Calculated properties

At the hybrid DFT (HSE06) level, ZnGeSbP (space group I2_12_12_1) shows a volume of 24 A^3/atom.
At the mBEEF level, TiHfPd6 (space group P4/mmm) shows a volume of 15 A^3/atom.